DFT results

| formula | space group | system | method | remark | result |
|---|---|---|---|---|---|
| rhombohedral Sr3Ni3Ga4 | R3m, No. 160 | - | PET-OMat-S (machine-learned potential) | - | shear modulus (Hill average) 24.42 GPa; Young's modulus (Hill average) 63.99 GPa; elastic constant C11 93.03 GPa; elastic constant C12 41.90 GPa; elastic constant C13 40.63 GPa; elastic constant C33 75.66 GPa |
| rhombohedral Zr3TaTe8 | R-3m, No. 166 | 2D sheet, 1L nanosheet | r2SCAN+SOC | doubtful | work function 4.7 eV |
| Ba3Sn2O7 | I4/mmm | Hf substituting for Sn, 1 in 4 | DFT-HSE06 | - | calculated widest gap near the Fermi level 4.400 eV; calculated gap between filled and empty levels 4.400 eV |
| BaSrZr2O6 | I-42m | - | DFT-PBEsol | - | lattice constant a 5.814 Å; lattice constant c 8.377 Å; density 5.904 g/cm³; mean distance to the nearest neighbour 2.211 Å; shortest distance between two atoms 2.094 Å |
| MnFe3Co | Imm2 | (010) surface, 7.0 Å film | DFT-PBEsol | doubtful | surface energy 3.4 J/m² |
| orthorhombic Ag3PS4 (silver tetrathiophosphate) | Pmn21, No. 31 | I atom occupying a S lattice site (IS) (site 2 of 3), substitution level 1/16 | DFT-HSE06 | - | substitution energy 1.1 eV |
| monoclinic Pd3Cu7 | C2/m, No. 12 | - | DFT-PBEsol | - | bulk modulus 179 GPa |
| orthorhombic CdZn2Te3 | Cmc21, No. 36 | (100) surface, thickness t = 19.7 Å | DFT-HSE06 | - | mean distance to the nearest neighbour 2.664 Å; distance between the film's outermost nuclei 18.27 Å; shortest distance between two atoms 2.578 Å |